Simulation summary

Task: estimate the r2SCAN+U result for AgCuNiF₆ (No. 146).
Answer: formation energy -1.79 eV/atom

Q: What does DFT (PBE) give for Cu₂CdGeS₄ (No. 121)?
A: The formation energy is -0.42 eV/atom.

Task: estimate the r2SCAN+U result for CuCoO(PO4) (Imma).
Answer: formation energy -1.65 eV/atom

Q: What does r2SCAN+rVV10 give for LiNbVF6 (P42nm)?
A: The formation energy is -3.07 eV/atom.

Q: What does DFT (r2SCAN) give for TiFeBe₄ (No. 216)?
A: The formation energy is -0.30 eV/atom.

Q: What does DFT (PBE) give for TaOsIr2 (P4/mmm)?
A: The formation energy is -0.52 eV/atom.

Q: What does r2SCAN+rVV10 give for Co₂Fe₃Cl₁₄ (No. 1)?
A: The formation energy is -1.06 eV/atom.

Q: What does r2SCAN+rVV10 give for PdCl₂ (No. 8)?
A: The formation energy is -0.64 eV/atom.
In experiments on PdCl2 (phase not stated), the formation enthalpy is -171.5 kJ/mol (298 K).